DFT results

HSE06 run on Si vacancy containing 2 H atoms close to the interface between Si4O5N2 and the underlying Si(001), 3.4 Å into the Si from interface 1 (remark: one site in one model; a nearby site is lower; a lower state of another sort isn't counted; a broken-symmetry spin state; not checked against measurements) finished: binding energy (positive if bound) relative to 2 separate atoms of interstitial H 5.5 Å into the Si (Fermi level at mid-gap of Si) = 4.51 eV
DD-r2SCAN run on alpha-aluminium oxide in R-3c, Fe in an interstitial position, net spin 2 μB at charge +2 and 3 μB at charge +1, in a metastable form at charge +2 (remark: a lower electronic state was found; such values missed their lab check) finished: vertical transition energy for radiative electron capture, initial charge state +2 = 3.50 eV, vertical absorption energy for exciting an electron from the defect at charge +1 to the conduction band = 6.49 eV, vertical transition energy for radiative hole capture, initial charge state +1 = 3.66 eV, optical ionization energy (vertical) for hole detrapping from charge +2 = 6.65 eV
transition-state theory on ωB97M-V//r2SCAN+rVV10 run on dimer-reconstructed Si(100)-(2×1) surface with each dimer atom capped by one H, etch step (*Ge)(*Si)(*SiH)SiF + HF(g) + H2O(g) → (*Ge)(*Si)SiF2 + *SiH2 + H2O(g) (HF breaking the Si-Si dimer bond, with H2O as the proton's relay; Ge in place of one of the site's Si neighbours), 1.18 nm² cell (remark: r2SCAN+rVV10 missed its lab check on barriers) finished: log10 of the rate coefficient in s⁻¹ for crossing the activation barrier from the adsorbed state, 25 °C = -7.4, log10 of the rate coefficient in s⁻¹ for crossing the activation barrier from the adsorbed state, 600 °C = 5.4
optB88-vdW//rev-vdW-DF2 run on reaction TaH3Cp2(g) + Si2H6(g) → TaSi2(s) + 2 CpH(g) + 7/2 H2(g) (remark: this method missed its lab check, putting depositions too far uphill) finished: ZPE-uncorrected reaction energy (electronic energies only) = -0.40 eV, reaction free energy ΔG(T = 200 °C, p_i = 1 bar for each gas) = -2.49 eV, reaction free energy ΔG(T = 300 °C, p_i = 1 bar for each gas) = -2.92 eV, reaction free energy ΔG(T = 400 °C, p_i = 1 bar for each gas) = -3.34 eV
r2SCAN+rVV10 run on Ni(111) with 4.8×10¹⁴ Br/cm² on its terrace, etch step *NiBr + *Br → NiBr2(g) (the Ni is an adatom, and takes Br from the terrace), 0.83 nm² cell (remark: not checked against measurements; the open-shell product is less sure) finished: desorption energy of the gaseous reaction product = 3.19 eV
HISS run on interstitial H defect in the near-interface region of a HfO2/SiO2/Si0.75Ge0.25(001) stack with the Si0.75Ge0.25 strained to match Si, 0.6 Å into the amorphous SiO2 from interface 4, the lower (001) face of Si0.75Ge0.25 against SiO2, bonded to 2 Si at charge +1, bonded to 1 Si at charge -1 (remark: one site in one model; its depth differs with its charge; the same calculation in HSE06 missed its lab check) finished: effective correlation energy U for defect charge q = 0 = 0.55 eV
r2SCAN+rVV10//rev-vdW-DF2 run on dissociation of adsorbed SiCl3F into adsorbed SiCl3 and F on Ni/Si-terminated NiSi(010) (b < a < c setting) (remark: not checked against measurements) finished: Δ_rE for separately adsorbed species = -1.22 eV
PBEsol run on bare InP(110), band of the umbrella of CH3 bonded to N (mixed with the antisymmetric deformation of CH3 bonded to Si; 2 modes per cell) at the reacting site after the step SiMe3(NMe2) → SiMe3* + NMe2*, 1.5 nm² cell (remark: not checked against measurements; the product may have lower forms) finished: I_IR per cell (E ⊥ surface) = 3.7 km/mol
r2SCAN+rVV10 run on (0001) surface of β-Si3N4 bearing 6.0 NH2 and 6.0 NH per square nanometer, band of the antisymmetric Si-N stretch of NH bonded to two Si (one mode per cell) at the reacting site after the step Mo(CO)6 → Mo(CO)5* + CO, 1.5 nm² cell (remark: the product may have lower forms; less sure, as it couples to atoms that were held) finished: band composition (share of the assigned motion) = 69 %
r2SCAN on PBEsol geometries run on Mo in Im-3m, interstitial H at the ⟨100⟩ edge dislocation, Burgers vector ⟨100⟩, line along ⟨011⟩, glide plane (011), one defect per 8.9 Å of line (remark: this method missed its lab check in other metals) finished: defect–dislocation binding energy, positive for attraction = 1.14 eV
harmonic transition-state theory on rev-vdW-DF2 run on the reaction Ru(Me-amd)2(CO)2* → Ru(CH3NC(CH3)NCH2)(Me-amd)(CO)2* + H* on Al-terminated RuAl(100) precovered with 2.5 CH3 per nm², 1.61 nm² cell, Me-amd: N,N'-dimethylacetamidinate (remark: this method missed its lab check on clean surfaces' barriers; the barrier may be far too high, as the path may not begin at the reactant's lowest pose; any barrier to entering the layer is left out; may be too fast, as any rise to the separated fragments isn't counted) finished: log10(reaction probability per collision from the gas) at 300 °C, site blocking by the layer ignored = 0.0
HSE06 on r2SCAN geometries run on a-In–Ga–Zn–O with cation ratio In:Ga:Zn = 3:1:1, O atom (bonded to 3 In at 2.02 to 2.18 Å), defect-free, quenched sample 5 (remark: such values missed their lab check; a learned potential made the glass) finished: C_Q(¹⁷O) = 3.16 MHz
HSE06 on r2SCAN geometries run on In2O3 (amorphous), O atom (bonded to 3 In; 3.48 Å from the defect) at an O vacancy holding two H (charge 0; as two H on metals; the missing O was bonded to 3 In; nearest metals In at 2.2 Å, In at 2.3 Å, In at 2.4 Å, In at 3.2 Å and In at 3.2 Å) (remark: such values missed their lab check; a learned potential made the glass; the sign means little, as η is near 1) finished: C_Q(¹⁷O) = 3.40 MHz
r2SCAN+rVV10 run on an α-In2Se3-type monolayer of AlInS3 (S-Al-S-In-S from the bottom), the polar form is the one with its fourfold metal below, in a form with the polarity reversed, on its own relaxed lattice (remark: not checked against measurements) finished: total-energy difference E − E(polar) = 278.21 meV per 5-atom cell
rev-vdW-DF2 run on loss of one H atom from adsorbed CF2CCHC(CF2)OH to the surface, forming CF2CCHC(CF2)O* and H*, on Al-terminated CuAl2(001) (θ phase) (remark: the surface itself rearranges) finished: ν‡ (magnitude of the imaginary frequency, fixed slab) = 1266 cm^-1, zero-point energy contribution to the forward activation barrier = -0.21 eV
r2SCAN on r2SCAN+rVV10 geometries run on 2H-phase MoTe2 (P63/mmc) with 2.08% Sb-for-Te substitution (dopant concentration 5.4×10²⁰ cm⁻³), bulk layered crystal, periodic array of neutral dopants, at the undoped r2SCAN+rVV10 lattice (remark: the same calculation in HSE06 missed its lab check) finished: relative spin-orbit correction to the hole conductivity mass (host bands held rigid, equal hole density) = -1 %
PBEsol run on amorphous InGaZnO4 surface with 6.9 OH groups per nm², band of the O-H stretch of hydrogen-bonded OH bonded to Ga and In (one mode per cell) at the reacting site after the step O-H* + AlMe3 → O-AlMe2* + CH4, 1.2 nm² cell (remark: one small patch, and a learned potential made the glass; the product may have lower forms) finished: bond length averaged over the stretching bonds = 0.996 Å
HSE06 run on ordered AlSb0.5As0.5 in P-4m2, substitutional H on the As site, an ordered alloy (remark: spin-orbit coupling matters here, and is left out; a lower state may be missing) finished: (2+/0) defect level above the top of the valence band = 0.41 eV, (2+/0) defect level below the bottom of the conduction band = 0.93 eV
r2SCAN on HSE06 geometries run on wurtzite gallium mononitride, Ge-Mn pair (Ge_Ga–Mn_Ga), charge 0, spin 5/2, about C1 symmetry, nucleus: Ga with 4 N at 1.91 to 1.96 Å, 3.18 Å from the atom with the most spin, the lower in isotropic coupling's size of 2 such finished: nuclear quadrupole coupling constant (NQCC) of gallium-69 = -8.77 MHz, Voronoi atomic spin population ρ = 0.008 electrons
rev-vdW-DF2 run on *SiH3N(CH3)2 decomposition to *N(CH3)2 + *SiH3 over the Si-terminated (111) facet of CoSi2 already covered by 9.0 Cl adatoms per nm², 1.12 nm² cell (remark: this method missed its lab check on clean surfaces' barriers; the surface itself rearranges; the layer rearranges into a higher form than its reference, and a lower one may exist; may include a further rebuilding of the surface; a lower path may have been missed; no saddle, and the path may rise further) finished: E_max(proposed path) − E(adsorbed reactant) = 2.73 eV, E_max of the proposed path vs. gas-phase reactant = 2.32 eV
r2SCAN+rVV10//rev-vdW-DF2 run on CH3N(CH2)CH3* → CH3N(CH2)CH2* + H* on Al/Cu-terminated η2-CuAl(001) (axes b < c < a) (remark: not checked against measurements) finished: Δ_rE for separately adsorbed species = 0.10 eV
rev-vdW-DF2//r2SCAN+rVV10 run on hydroxylated wurtzite ZnO(0001), with 5.6 bridging OH per nm², reaction OH* + N2H4 → NHNH2* + H2O (surface group's replacement), 1.08 nm² cell (remark: not checked against measurements; a more strongly bound state lies off this path; the polar slab has an unscreened field; the product isn't quite the equation's) finished: E_a from the adsorbed state = 0.19 eV, effective energy barrier including the desorption step (largest climb from any state to any later state) = 1.13 eV
PBE0-D3(BJ)//ωB97X-D3(BJ) run on protonolysis reaction GeCl4(g) + PH3(g) → GeCl3PH2(g) + HCl(g) (remark: the same calculation in ωB97M-V missed its lab check on activation energies) finished: Δ‡H at 298 K (singlet PES, referenced to separated reactants) = 125.3 kJ mol⁻¹
r2SCAN+rVV10 run on monoclinic P21/c Hf0.5Zr0.5O2 with 18.8% cation-site Ho doping and 4.69% of O sites vacant for charge compensation, stress-free, one quasi-random Hf13Zr13Ho6O61 cell (remark: not checked against measurements) finished: pseudocubic lattice parameter, shortest axis = 5.185 Å, intermediate edge length of the pseudocubic cell = 5.218 Å, longest pseudocubic lattice parameter = 5.326 Å